pyrite-type PdF2(100) (outermost layer F, subsurface Pd, from the bulk band edges) was studied in hybrid DFT (HSE06), where its ionization energy equals 7.5 eV.

Within DFT (r2SCAN), orthorhombic Sr2SnS5(100) (space group P21212, No. 18) (outermost layer half a layer of Sr2S2, subsurface S, from the bulk band edges) is found to have an ionization energy of 4.7 eV.